Calculations on BaIr2Ga5 (space group Immm) (sheared by +3% between the [001] and [100] axes) with DFT (PBEsol) yield an electronic density of states near the Fermi level (within about 0.2 eV) of 0.448 states/eV per atom, an E(ε) − E(0) of 1.834 meV per atom and a tangential stress of 0.988 GPa.

With HSE06 hybrid DFT, we obtain for Y2O2Te (space group I4/mmm) ((110) biaxial strain, ε = -1%) a calculated band gap Eg of 1.67 eV.

Calculations on Ni4Pt3 (space group Imm2) with PET-OMat-S (machine-learned potential) yield a volume of 13.0 Å3/atom.

Calculations on tetragonal CsPbBr3 with r2SCAN meta-GGA yield an a-axis lattice constant of 8.217 Å, a cell parameter along the c axis of 6.040 Å, a ρ of 4.721 g/cm^3 and an average distance from each atom to its closest neighbor of 3.145 Å. Experiment gives CsPbBr3 (orthorhombic, Pnma) a density of 4.87 g/cm³ (300 K).